First-principles data

compound	space group	method	volume per atom [Å³/atom]
RbEuBr3	Pnma	r2SCAN+rVV10	37
Cs₂K₂IrO₄	C2/m, No. 12	DFT (r2SCAN)	22